trigonal Pd₂CoCl₆ (space group P3̄1m) by r²SCAN+U → calculated min. direct gap 1.35 eV
Cu2TeCl6 (space group R-3) by r²SCAN+rVV10 → net magnetization 0.00 Bohr magnetons per atom